First-principles data

formula & case & theory & remark & thermochemical threshold energy at 0 K [eV] \\
\hline
gas-phase Zr(SH)$_{2}$⁺ production via e⁻ + Zr(SH)$_{3}$ → Zr(SH)$_{2}$⁺ + SH + 2e⁻ & - & CCSD(T)//ωB97X-D3(BJ) & not checked against measurements & 10.86 \\
dissociative attachment of a free electron to RhCl₂Br (gas phase, products RhCl₂⁻ and Br) & - & B2GP-PLYP-D3(BJ)//ωB97X-D3(BJ) & not checked against measurements; a ground state's spin is unsure & -1.58 \\
gas-phase dissociative electron attachment e⁻ + HfCl2(NMe2) → HfCl(NMe2)⁻ + Cl & - & B2GP-PLYP-D3(BJ)//ωB97X-D3(BJ) & not checked against measurements & 4.65 \\
dissociative electron attachment to gas-phase SbO$_{2}$F yielding SbOF⁻ + O & - & CCSD(T)//ωB97X-D3(BJ) & not checked against measurements & 0.62 \\
gas-phase ion-pair formation e⁻ + MoCl3(OtBu) → MoCl2(OtBu)⁺ + Cl⁻ + e⁻ & - & ωB97M-V//ωB97X-D3(BJ) & not checked against measurements & 7.51 \\
the gas-phase ion-pair formation e⁻ + Si(SiH3)F → SiF⁺ + SiH3⁻ + e⁻ & - & PBE0-D3(BJ)//ωB97X-D3(BJ) & not checked against measurements & 8.55 \\
gas-phase ion-pair formation e⁻ + CF3COMe → CF3⁻ + CH3CO⁺ + e⁻ & parent molecule: 1,1,1-trifluoroacetone & CCSD(T)//ωB97X-D3(BJ) & not checked against measurements & 8.80 \\
the gas-phase dissociative electron attachment e⁻ + GeF(OH)3 → Ge(OH)3 + F⁻ & - & B2GP-PLYP-D3(BJ)//ωB97X-D3(BJ) & not checked against measurements & 2.12 \\
gas-phase dissociative electron attachment e⁻ + Hf(NMe2)(OEt) → Hf(NMe2) + OEt⁻ & - & PBE0-D3(BJ)//ωB97X-D3(BJ) & not checked against measurements & 3.49 \\
process e⁻ + W(CO)$_{4}$(NH$_{3}$) → W(CO)$_{3}$(NH$_{3}$)⁻ + CO (DEA, gas phase) & - & r2SCAN-D4//ωB97X-D3(BJ) & not checked against measurements & 0.94 \\
gas-phase ion-pair formation e⁻ + SiH(NHtBu) → Si(NHtBu)⁺ + H⁻ + e⁻ & - & CCSD(T)//ωB97X-D3(BJ) & not checked against measurements & 8.78 \\
the gas-phase dissociative ionization e⁻ + CH2CHO → CHCHO + H⁺ + 2 e⁻ & parent molecule: vinoxy radical & PBE0-D3(BJ)//ωB97X-D3(BJ) & not checked against measurements; a species has a lower, rearranged form & 18.22 \\
electron-induced dipolar dissociation of gaseous MoOCl(OH) into O⁻ and MoCl(OH)⁺ & - & ωB97M-V//ωB97X-D3(BJ) & not checked against measurements & 13.02 \\
gas-phase dissociative ionization e⁻ + SiMe(NH2)2 → SiMe(NH2) + NH2⁺ + 2 e⁻ & - & CCSD(T)//ωB97X-D3(BJ) & not checked against measurements & 13.88 \\
dissociative electron attachment to gas-phase HfCl$_{4}$(NH$_{3}$) yielding HfCl$_{3}$(NH$_{3}$)⁻ + Cl & - & CCSD(T)//ωB97X-D3(BJ) & not checked against measurements & 4.07 \\
Br⁺ fragment ion production via e⁻ + WClBr$_{2}$ → WClBr + Br⁺ + 2e⁻ in the gas phase & - & ωB97M-V//ωB97X-D3(BJ) & not checked against measurements; a ground state's spin is unsure & 15.44 \\
gas-phase dissociative electron attachment e⁻ + YCl3(NHMe2) → YCl2(NHMe2) + Cl⁻ & - & ωB97M-V//ωB97X-D3(BJ) & not checked against measurements & 2.21 \\
the gas-phase dissociative ionization e⁻ + GeMe3(SiCl3) → GeMe2(SiCl3) + CH3⁺ + 2 e⁻ & - & r2SCAN-D4//ωB97X-D3(BJ) & not checked against measurements & 13.21 \\
OH⁺ + Fe(OH) + 2e⁻ fragmentation channel of gas-phase Fe(OH)$_{2}$ under electron impact & - & B2GP-PLYP-D3(BJ)//ωB97X-D3(BJ) & not checked against measurements; a ground state's spin is unsure & 17.48 \\
gas-phase dissociative ionization e⁻ + ZrMe → Zr + CH3⁺ + 2 e⁻ & - & PBE0-D3(BJ)//ωB97X-D3(BJ) & not checked against measurements; a ground state's spin is unsure; an atom's spin-orbit lowering may be too small & 12.74 \\
the gas-phase dissociative electron attachment e⁻ + GaCl2(NMe2) → GaCl2 + NMe2⁻ & - & r2SCAN-D4//ωB97X-D3(BJ) & not checked against measurements & 2.50 \\
gas-phase dissociative electron attachment e⁻ + NEtMe → C2H5⁻ + NMe & parent molecule: ethylmethylaminyl radical & r2SCAN-D4//ωB97X-D3(BJ) & not checked against measurements & 3.31 \\
the gas-phase dissociative electron attachment e⁻ + SiFCl → SiF + Cl⁻ & - & PBE0-D3(BJ)//ωB97X-D3(BJ) & not checked against measurements & 1.08 \\
F⁺ fragment ion production via e⁻ + CFI$_{2}$ → CI$_{2}$ + F⁺ + 2e⁻ in the gas phase & - & r2SCAN-D4//ωB97X-D3(BJ) & not checked against measurements & 21.98 \\
the gas-phase dissociative electron attachment e⁻ + BMe(OtBu) → B(OtBu) + CH3⁻ & - & CCSD(T)//ωB97X-D3(BJ) & not checked against measurements & 2.17 \\
dissociative electron attachment to gas-phase LaCl$_{3}$(AsH$_{3}$) yielding Cl⁻ and LaCl$_{2}$(AsH$_{3}$) & - & CCSD(T)//ωB97X-D3(BJ) & not checked against measurements & 2.00 \\
dissociative electron attachment to gas-phase MoO$_{2}$Cl(NH$_{2}$) yielding MoO$_{2}$(NH$_{2}$)⁻ + Cl & - & CCSD(T)//ωB97X-D3(BJ) & not checked against measurements; some of this molecule's thresholds have a large triples correction & 2.58 \\
gas-phase dissociative ionization e⁻ + Ga(OEt)2 → Ga(OEt) + OEt⁺ (rearranged) + 2 e⁻ & - & CCSD(T)//ωB97X-D3(BJ) & not checked against measurements & 7.89 \\
process e⁻ + SO(OH) → SO⁻ + OH (DEA, gas phase) & - & ωB97M-V//ωB97X-D3(BJ) & not checked against measurements & 1.79 \\
gas-phase dissociative ionization e⁻ + GeMe2Et → GeMe2⁺ + C2H5 + 2 e⁻ & - & PBE0-D3(BJ)//ωB97X-D3(BJ) & not checked against measurements & 9.67 \\
SiH$_{3}$⁺ + PH$_{2}$ + 2e⁻ fragmentation channel of gas-phase PH$_{2}$(SiH$_{3}$) under electron impact & - & CCSD(T)//ωB97X-D3(BJ) & not checked against measurements & 11.08 \\
gas-phase dissociative ionization e⁻ + Ni(CO)3(thf) → Ni(CO)3⁺ + THF + 2 e⁻ & thf: tetrahydrofuran & B2GP-PLYP-D3(BJ)//ωB97X-D3(BJ) & not checked against measurements; the double hybrid and the other functionals disagree & 10.35 \\